compound & space group & case & theory & remark & result \\
\hline
wurtzite gallium(III) nitride & P6$_{3}$mc, No. 186 & Al$_\text{Ga}$–Li$_\text{Ga}$, charge 0, spin 1, about C1 symmetry, nucleus: Ga with 4 N at 1.93 to 1.95 Å, 1.95 Å from the atom with the most spin, the higher in isotropic coupling's size of 2 such & DD-PBE0 on HSE06 geometries & - & C$_{Q}$(⁶⁹Ga) 12.6 MHz; integrated spin magnetization in the atom's Voronoi volume -0.005 electrons \\
bare Ta(110) & - & C atom (bonded to O and 2 C, and to Ta of the surface) of intact adsorbed acetylacetone (enol), coverage 0.81 per nm² & r2SCAN ΔSCF on r2SCAN+rVV10 geometries & not checked against measurements & core-level C 1s binding-energy shift (relative to C bonded to O and 2 C in gaseous Hacac, 1.31, 1.38 and 1.49 Å from its heavy neighbours, after adding the adsorbate-free surface's work function) -2.46 eV; initial-state part of the C 1s shift (relative to C bonded to O and 2 C in gaseous Hacac, 1.31, 1.38 and 1.49 Å from its heavy neighbours, after adding the adsorbate-free surface's work function) 0.62 eV; final-state (screening) part of the C 1s shift (relative to C bonded to O and 2 C in gaseous Hacac, 1.31, 1.38 and 1.49 Å from its heavy neighbours, after adding the adsorbate-free surface's work function) -3.08 eV \\
rutile GeO2 & P42/mnm & Al on Ge's site next to F on O's site, charge 0, atom: F with 1 Al at 1.94 Å, 2 Ge at 2.01 to 2.08 Å and 1 O at 2.40 Å, part of the defect & HSE06 ΔSCF on r2SCAN geometries & such values missed their lab check, which had only other elements & F 1s XPS chemical shift vs. F on the O site (q = +1) -0.40 eV \\
Ga3AlP4 & P-43m & Pd on Ga's site, an ordered alloy & r²SCAN & - & r$_{min}$(Pd–P), charge state q = -2 2.35 angstrom; distance of the Pd atom from the lattice site, charge -2 0.02 angstrom; r$_{min}$(Pd–P), charge state q = -3 2.33 angstrom; distance of the Pd atom from the lattice site, charge -3 0.02 angstrom \\
(101) surface of α-cristobalite SiO$_{2}$ with 4.9 Q³ silanols per nm² & - & reaction O-Zr(NEtMe)(OH)2* + H2O → O-Zr(OH)3* + HNEtMe (co-reactant's ligand exchange; following O-H* + Zr(NEtMe)4 → O-Zr(NEtMe)3* + HNEtMe and then O-Zr(NEtMe)3* + H2O → O-Zr(NEtMe)2(OH)* + HNEtMe and then O-Zr(NEtMe)2(OH)* + H2O → O-Zr(NEtMe)(OH)2* + HNEtMe; the grafted Zr is bonded to one O and one OH of the surface), 1.63 nm² cell & r2SCAN+rVV10 & not checked against measurements & binding energy of the reactant to the surface (negative if bound) -0.75 eV; reaction energy from separated reactants to separated products -0.55 eV; relative energy of the adsorbed product state before desorption (separated reactants = 0) -1.65 eV; E$_{des}$ of the gas-phase product 1.10 eV \\
amorphous In-Ga-Zn-O (In:Ga:Zn = 2:3:1) & - & defect-free & LAK on r2SCAN geometries & such values missed their lab check; a learned potential made the glass & maximum mean magnitude of the ⁶⁷Zn nuclear quadrupole coupling constant C_Q over 8 quenched samples 23.7 MHz; 1σ configurational spread of the mean ⁶⁷Zn quadrupole coupling magnitude C_Q among 8 quenched configurations 1.2 MHz; gallium-71 mean absolute C_Q (average of 8 quenched samples) 16.0 MHz; average magnitude of the ⁷¹Ga quadrupole coupling constant C_Q, minimum of 8 quenched samples 13.6 MHz; mean size of the quadrupole coupling C_Q of ⁷¹Ga, highest of 8 quenched samples 17.8 MHz; 1σ spread of the average magnitude of the ⁷¹Ga nuclear quadrupole coupling constant (C_Q) over 8 quenched structures 1.4 MHz \\
wurtzite AlN & P63mc & Zr on Al's site, charge -1, spin 1, about C3v symmetry, nucleus: Al with 4 N at 1.86 to 1.93 Å, 2.84 Å from the atom with the most spin, mean of 3 alike & DD-PBE0 on HSE06 geometries & - & ²⁷Al C$_{Q}$ 1.49 MHz; integrated spin magnetization in the atom's Voronoi volume 0.071 electrons \\
baddeleyite-type hafnia & - & Mg$_\text{Hf}$–Y$_\text{Hf}$, charge 0, spin 1/2, about C1 symmetry, nucleus: Hf with 7 O at 2.09 to 2.26 Å, 3.1 Å from the atom with the most spin & PBEsol on HSE06 geometries & the isotropic part lacks core polarization & A$_{iso}$(¹⁷⁷Hf) -6.92 MHz; axial part (A∥ − A$_{iso}$)/2 of the ¹⁷⁷Hf hyperfine tensor 0.30 MHz \\
Ir(111), with a quarter layer of O in fcc hollows (2×2) & - & Cr atom (in C4CrO4; bonded to 4 C, and to 3 Ir of the surface) of reacted Cr(CO)6 (split into C4CrO4 (on Ir), CO2 (with O from the slab, with no bond to the surface) and CO (on Ir)), coverage 0.98 per nm² & r2SCAN+rVV10 & other products may be lower & distance from Cr to its nearest bonded C neighbour 1.84 angstrom; maximum Cr–C bond length 1.91 angstrom; shortest Cr–Ir bond length to the surface 2.58 angstrom; longest Cr–Ir bond length to the surface 3.02 angstrom; height z (z = 0 at the top heavy atom of the adsorbate-free surface) 1.0 angstrom \\
aqueous [Ge(C6H5O3)(OH)5]²⁻ & - & octahedral, singlet, ligand bound by 1 phenolic O; ligand, in any protonation state: maltolate & ωB97M-V/SMD//B3LYP-D4 with no outer waters & - & Wiberg bond order between Ge and the ligand's phenolic O 0.41; lowest Wiberg index between germanium and a hydroxo ligand 0.54; highest WBI among the Ge–OH bonds 0.60 \\
ordered Mg$_{0.5}$Zn$_{0.5}$O & Pmc2$_{1}$, No. 26 & Si$_\text{O}$ center, an ordered alloy, on the 2a site with 2 Mg + 2 Zn neighbours at a mean 1.98 Å & HSE & an unsure finite-size correction; a charge may not be stable; the host's gap may be too narrow & (5+/6+) CTL above the VBM 1.08 eV; (5+/6+) CTL below the CBM 2.79 eV \\
Hf$_{0.5}$Zr$_{0.5}$O$_{2}$ (polar orthorhombic, No. 29) doped with Zn and W on 3.12% and 3.12% of the cation sites respectively & - & stress-free, one quasi-random Hf15Zr15ZnWO64 cell & r2SCAN+rVV10 & - & calculated density 8.268 g cm⁻³; effective polar-mode frequency 302 cm^-1 \\